Simulation summary

ordered InI$_{0.5}$Br$_{0.5}$ in Amm2
functional: a fit to the RPA's screening (on r²SCAN's bands)
screening wavenumber: 1.13 Å⁻¹

ordered Cd$_{0.5}$Zn$_{0.5}$S in I-42d
functional: a fit to the RPA's screening (on r²SCAN's bands)
screening wavenumber: 1.25 Å⁻¹

CsLuO2 in P63/mmc
functional: a fit to the RPA's screening (on r²SCAN's bands)
screening wavenumber: 1.40 Å⁻¹

Ca$_3$(CN$_2$)Te$_2$ in C2/m
functional: a fit to the RPA's screening (on r²SCAN's bands)
screening wavenumber: 1.23 Å⁻¹